rev-vdW-DF2//r²SCAN+rVV10 gives the reaction [C6H4N3]* + HfCl4 → Cl* + [C6H4N3]HfCl3 at a full inhibitor layer of benzotriazole (bound by benzotriazole + OH* → C6H4N3* + H2O; 2.1 per nm²), less one molecule per cell, on amorphous SiO2 with 4.1 OH per nm² (1.45 nm² cell) (remark: not checked against measurements; an unconfirmed saddle; one patch of a glass that a learned potential made; the reference layer relaxed to a lower form; the slab has a lower form) an E_TS relative to the separated reactants of 0.50 eV and a ΔE‡ (from the adsorbed state) of 1.66 eV.
r2SCAN gives a Zn atom (bonded to 5 O; to 4 O without the defect; 3.27 Å from the defect) at an O vacancy holding one H (charge -1; as H on metal; the missing O was bonded to 1 In, 1 Ga and 2 Zn; nearest metals Ga at 1.5 Å, In at 1.9 Å, Zn at 2.2 Å, In at 3.0 Å and In at 3.6 Å) in amorphous In-Ga-Zn-O (In:Ga:Zn = 2:1:2) (remark: such values missed their lab check; a learned potential made the glass; metals trap two of the electrons, and in HSE06 such forms are almost never as stable as charge +1; the sign means little, as η is near 1) a nuclear quadrupole coupling constant C_Q of ⁶⁷Zn of 18.5 MHz and a η (EFG) of 0.96.
PBEsol on r²SCAN+rVV10 geometries predicts that a Pbcn ZrO2 (111) slab in vacuum (5 cation layers) (indexed with a = 5.0 Å, b = 5.6 Å, c = 5.2 Å, no adsorbates) (remark: not checked against measurements; the Pbcn crystal isn't quite a minimum; it may have no barrier to the lower form; only metastable) has a surface formation energy (mean of both faces) of 1.24 J/m2, a ΔE_tot w.r.t. the bulk P21/c phase of 532.8 meV per cation and an absolute vacuum-level difference between the two surfaces of 0.00 eV.
HSE06 on r²SCAN geometries gives an O atom (neighbours Zn at 1.92 Å (which has 4 O), In at 2.07 Å (5 O), In at 2.13 Å (4 O); 2.62 Å from the defect) at an O vacancy holding two H (charge +1; as one H on metal and a hydroxyl; the missing O was bonded to 1 In, 1 Ga and 1 Zn; nearest metals Ga at 1.7 Å, Zn at 2.0 Å, Zn at 2.9 Å, In at 3.0 Å and In at 3.6 Å) in underdense amorphous InGaZnO4 of density 5.24 g/cm³ (remark: a learned potential made the glass) a l = 0 component of the spin population in the atom's PAW augmentation sphere of 0.013 electrons and a p-projected spin density integrated over the atomic PAW sphere of 0.061 electrons.
scalar-relativistic CCSD(T) gives a two-atom system of uncharged Ga and Y in free space (lowest electronic state found, classical scattering, repulsive part of the potential, vs. center-of-mass energy) (remark: not checked against measurements) a transport cross section at 100 eV of 4.29 Å², a transport cross section at 300 eV of 2.60 Å², a transport cross section at 1000 eV of 1.42 Å² and a transport cross section at 3000 eV of 0.753 Å².
rev-vdW-DF2 gives NH3 adsorbed on Al/Ni-terminated NiAl(110) (remark: this method missed its lab check) an E_ads (negative if bound) of -0.88 eV.
r2SCAN predicts that a N dopant on an As site neighboring the As vacancy in zinc-blende gallium arsenide (lowest-energy state along the hop path) (remark: a rival form or path lies close; this method missed its lab check) has a lowest principal elastic dipole moment at charge +1 and E_F = E_v (positive sign: defect expands the lattice) of -24.0 eV, a middle eigenvalue of the elastic dipole tensor, charge state +1, E_F at the valence band maximum (positive for lattice expansion) of -14.6 eV and a largest principal value of the elastic dipole tensor in charge state +1 with the Fermi level at the VBM (positive for lattice expansion) of -9.3 eV.
RPBE//PBE0-D3(BJ) predicts that the gas-phase reaction RuO3 → RuO + O2 (remark: the same calculation in ωB97M-V missed its lab check on main-group barriers; the saddle lies below the separated products; the products need a change of spin) has an Eyring activation enthalpy at 298 K (single step) of 306.3 kJ mol⁻¹.
r²SCAN+rVV10 predicts that Bi-substituted rutile TiO2 (8-f.u. supercell, 2 Bi_Ti, 1 oxygen vacancy) (space group Cm, lowest-energy configuration sampled, fully relaxed at zero pressure) (remark: not checked against measurements) has an effective CN of Bi atoms of 5.2, a maximum Bi displacement from the ideal position of 0.60 Å and a maximum O displacement from the ideal position of 0.43 Å.
ωB97X-D3(BJ) predicts that gaseous Me2NNH2⁺ (doublet, cation of: 1,1-dimethylhydrazine) has a Hirshfeld charge on each CH3 group of 0.27 e, a q_Hirshfeld of the N atom not bonded to H of 0.06 e, a total Hirshfeld charge of the NH2 moiety of 0.39 e, a Hirshfeld spin density on each CH3 group of 0.07, a Hirshfeld spin population on the N atom not bonded to H of 0.48 and a Hirshfeld spin population of the NH2 fragment of 0.38.
HISS predicts that near-interface W_Ga in an a-Al2O3/a-InGaZnO4 stack (a-InGaZnO4 side of interface 1, d = 2.4 Å) (remark: one site in one model; the glass itself may hold the carrier; the same calculation in HSE06 missed its lab check) has a thermodynamic charge-state transition energy (+3/+2) measured from the valence band top of amorphous InGaZnO4 of 3.12 eV.
r²SCAN-D4//ωB97X-D3(BJ) gives the gas-phase ion-pair formation e⁻ + GaMe3(PMe3) → GaMe3⁻ + PMe3⁺ + e⁻ (remark: not checked against measurements) a thermodynamic threshold (T = 0 K) of 8.37 eV.